Calculated properties

BaPdAs2 (space group Cmcm) / HSE06+SOC / intrinsic charge-carrier density (n_i, 300 K) 2.1e+21 cm⁻³ / intrinsic charge-carrier density (n_i, 600 K) 2.1e+21 cm⁻³ / intrinsic charge-carrier density (n_i, 900 K) 2.2e+21 cm⁻³
PtAgF₅ (space group C2/c) / HSE06+SOC / intrinsic charge-carrier density (n_i, 900 K) 2e+16 cm⁻³
LiSrN (space group P42/mmc) / r²SCAN+SOC (remark: The undoped crystal's own electrons and holes change the coefficient by 10 μV/K or more up to 10¹⁸ per cm³ at 600 K and up to 10¹⁹ at 900 K, and the second set's often at heavier doping and lower temperature too. Those values, of which some even have their sign reversed, hang on the gap, and on giving electrons and holes the same relaxation time. r2SCAN usually makes a gap too narrow. HSE06 gives these bands a gap of 1.14 eV) / intrinsic charge-carrier density (n_i, 600 K) 1.1e+17 cm⁻³ / intrinsic charge-carrier density (n_i, 900 K) 1.6e+18 cm⁻³
MgZrPt2Sb2 (space group I-42d) / HSE06+SOC / intrinsic charge-carrier density (n_i, 300 K) 3.8e+14 cm⁻³ / intrinsic charge-carrier density (n_i, 600 K) 1.4e+17 cm⁻³ / intrinsic charge-carrier density (n_i, 900 K) 1.6e+18 cm⁻³
RuNdAsO (space group P4/nmm) / hybrid DFT (HSE06) / intrinsic charge-carrier density (n_i, 300 K) 1.4e+21 cm⁻³ / intrinsic charge-carrier density (n_i, 600 K) 1.4e+21 cm⁻³ / intrinsic charge-carrier density (n_i, 900 K) 1.5e+21 cm⁻³
Cd₂Ge₂AsP₃ (space group C2) / HSE06+SOC / intrinsic charge-carrier density (n_i, 900 K) 3.3e+15 cm⁻³
ordered Hg₀.₅Zn₀.₅Te (space group P4̄m2) / HSE06+SOC / intrinsic charge-carrier density (n_i, 600 K) 7.1e+15 cm⁻³ / intrinsic charge-carrier density (n_i, 900 K) 1.4e+17 cm⁻³
LiYCu2P2 (space group P-3m1) / HSE06+SOC / intrinsic charge-carrier density (n_i, 300 K) 1.4e+20 cm⁻³ / intrinsic charge-carrier density (n_i, 600 K) 1.5e+20 cm⁻³ / intrinsic charge-carrier density (n_i, 900 K) 1.8e+20 cm⁻³
SnCdSbP (space group Cc) / r²SCAN+SOC (remark: The undoped crystal's own electrons and holes change the coefficient by 10 μV/K or more up to 10¹⁸ per cm³ at 600 K and up to 10¹⁹ at 900 K, and the second set's often at heavier doping and lower temperature too. Those values, of which some even have their sign reversed, hang on the gap, and on giving electrons and holes the same relaxation time. r2SCAN usually makes a gap too narrow. HSE06 gives these bands a gap of 0.56 eV) / intrinsic charge-carrier density (n_i, 300 K) 7.4e+15 cm⁻³ / intrinsic charge-carrier density (n_i, 600 K) 3.2e+17 cm⁻³ / intrinsic charge-carrier density (n_i, 900 K) 1.8e+18 cm⁻³
Sn₂O₃ (space group C2/m) / r²SCAN+SOC / intrinsic charge-carrier density (n_i, 900 K) 1.1e+16 cm⁻³
rock-salt BiEr / hybrid DFT (HSE06) / intrinsic charge-carrier density (n_i, 300 K) 4.1e+20 cm⁻³ / intrinsic charge-carrier density (n_i, 600 K) 4.3e+20 cm⁻³ / intrinsic charge-carrier density (n_i, 900 K) 4.5e+20 cm⁻³
PtRb₂C₂ (space group P3̄m1) / HSE06+SOC / intrinsic charge-carrier density (n_i, 900 K) 2.9e+16 cm⁻³
CdCuAgSiSe₄ (space group I4̄) / HSE06+SOC / intrinsic charge-carrier density (n_i, 900 K) 8.4e+15 cm⁻³
Ag2HgGeTeS3 (space group Cm) / r²SCAN+SOC (remark: The undoped crystal's own electrons and holes change the coefficient by 10 μV/K or more up to 10¹⁸ per cm³ at 300 K, up to 10¹⁹ at 600 K and up to 10²⁰ at 900 K, and the second set's often at heavier doping and lower temperature too. Those values, of which some even have their sign reversed, hang on the gap, and on giving electrons and holes the same relaxation time. r2SCAN usually makes a gap too narrow. HSE06 gives these bands a gap of 0.80 eV) / intrinsic charge-carrier density (n_i, 300 K) 4.7e+16 cm⁻³ / intrinsic charge-carrier density (n_i, 600 K) 1.9e+18 cm⁻³ / intrinsic charge-carrier density (n_i, 900 K) 8.3e+18 cm⁻³
half-Heusler SnAuSc (space group F4̄3m) / r²SCAN+SOC (remark: The undoped crystal's own electrons and holes change the coefficient by 10 μV/K or more up to 10¹⁹ per cm³ at 300 K, up to 10²⁰ at 600 K and up to 10²⁰ at 900 K, and the second set's often at heavier doping and lower temperature too. Those values, of which some even have their sign reversed, hang on the gap, and on giving electrons and holes the same relaxation time. r2SCAN usually makes a gap too narrow. HSE06 gives these bands a gap of 0.17 eV) / intrinsic charge-carrier density (n_i, 300 K) 5.6e+18 cm⁻³ / intrinsic charge-carrier density (n_i, 600 K) 3.6e+19 cm⁻³ / intrinsic charge-carrier density (n_i, 900 K) 8.8e+19 cm⁻³
MgSrSi (space group Pnma) / HSE06+SOC / intrinsic charge-carrier density (n_i, 300 K) 1.2e+16 cm⁻³ / intrinsic charge-carrier density (n_i, 600 K) 1.2e+18 cm⁻³ / intrinsic charge-carrier density (n_i, 900 K) 8.6e+18 cm⁻³
PtCaGe₂ (space group Immm) / r²SCAN+SOC (remark: The undoped crystal's own electrons and holes change the coefficient by 10 μV/K or more up to 10²¹ per cm³ at 300 K, up to 10²¹ at 600 K and up to 10²¹ at 900 K, and the second set's often at heavier doping and lower temperature too. Those values, of which some even have their sign reversed, hang on the overlap, and on giving electrons and holes the same relaxation time. HSE06 gives these bands no gap) / intrinsic charge-carrier density (n_i, 300 K) 3.9e+21 cm⁻³ / intrinsic charge-carrier density (n_i, 600 K) 3.9e+21 cm⁻³ / intrinsic charge-carrier density (n_i, 900 K) 3.9e+21 cm⁻³
ZrNa₂Se₃ (space group C2/m) / r²SCAN+SOC / intrinsic charge-carrier density (n_i, 900 K) 1.1e+16 cm⁻³
In₇Te₁₀ (space group R32) / r²SCAN+SOC (remark: The undoped crystal's own electrons and holes change the coefficient by 10 μV/K or more up to 10¹⁸ per cm³ at 900 K, and the second set's often at heavier doping and lower temperature too. Those values hang on the gap, and on giving electrons and holes the same relaxation time. r2SCAN usually makes a gap too narrow. In the DFT code and without spin-orbit coupling, HSE06 gives these bands a gap of 1.72 eV) / intrinsic charge-carrier density (n_i, 600 K) 1.4e+15 cm⁻³ / intrinsic charge-carrier density (n_i, 900 K) 1.6e+17 cm⁻³
RhGaZn₃O₆ (space group R3m) / r²SCAN+SOC (remark: The undoped crystal's own electrons and holes change the coefficient by 10 μV/K or more up to 10¹⁸ per cm³ at 600 K and up to 10¹⁹ at 900 K, and the second set's often at heavier doping and lower temperature too. Those values, of which some even have their sign reversed, hang on the gap, and on giving electrons and holes the same relaxation time. r2SCAN usually makes a gap too narrow. HSE06 gives these bands a gap of 2.30 eV; The holes are so heavy that they may hop rather than move in bands, which the calculation assumes) / intrinsic charge-carrier density (n_i, 600 K) 3.3e+16 cm⁻³ / intrinsic charge-carrier density (n_i, 900 K) 8.3e+17 cm⁻³
Ag₂Se (space group Pnma) / HSE06+SOC / intrinsic charge-carrier density (n_i, 300 K) 8.9e+16 cm⁻³ / intrinsic charge-carrier density (n_i, 600 K) 4e+18 cm⁻³ / intrinsic charge-carrier density (n_i, 900 K) 1.8e+19 cm⁻³
ordered Hg₀.₅Cd₀.₅Te (space group P3m1) / HSE06+SOC / intrinsic charge-carrier density (n_i, 300 K) 1.8e+15 cm⁻³ / intrinsic charge-carrier density (n_i, 600 K) 1.7e+17 cm⁻³ / intrinsic charge-carrier density (n_i, 900 K) 1.1e+18 cm⁻³
rock-salt SnTe (space group Fm-3m) / HSE06+SOC / intrinsic charge-carrier density (n_i, 300 K) 4e+17 cm⁻³ / intrinsic charge-carrier density (n_i, 600 K) 3.5e+18 cm⁻³ / intrinsic charge-carrier density (n_i, 900 K) 1.3e+19 cm⁻³
AuInSnS3 (space group Cmcm) / r²SCAN+SOC (remark: The undoped crystal's own electrons and holes change the coefficient by 10 μV/K or more up to 10¹⁸ per cm³ at 900 K, and the second set's often at heavier doping and lower temperature too. Those values hang on the gap, and on giving electrons and holes the same relaxation time. r2SCAN usually makes a gap too narrow. HSE06 gives these bands a gap of 1.26 eV) / intrinsic charge-carrier density (n_i, 600 K) 1.3e+16 cm⁻³ / intrinsic charge-carrier density (n_i, 900 K) 5e+17 cm⁻³